Task: estimate the r²SCAN+U result for Ba2FeTeO6 (space group I4/mmm, no. 139).
Answer: Fe spin moment magnitude (with SOC) 3.40 μ_B

Task: estimate the r²SCAN+rVV10 result for Cm2SiI2 (space group P-3m1).
Answer: absolute local spin moment on curium including SOC 6.62 μ_B, Si spin moment magnitude (with SOC) 0.17 μ_B and total spin magnetic moment with spin-orbit coupling 13.68 μB per formula unit

Task: estimate the DFT (r2SCAN) result for americium nitride (AmN) (space group Fm-3m, no. 225).
Answer: Am spin moment magnitude (with SOC) 5.38 μ_B, N spin moment magnitude (with SOC) 0.32 μ_B and total spin magnetic moment with spin-orbit coupling 5.83 μB per formula unit

Q: What does r²SCAN+U give for Rb2UCl6 (space group C2/m)?
A: The U spin moment magnitude (with SOC) is 1.77 μ_B and the total spin magnetic moment with spin-orbit coupling is 1.90 μB per formula unit.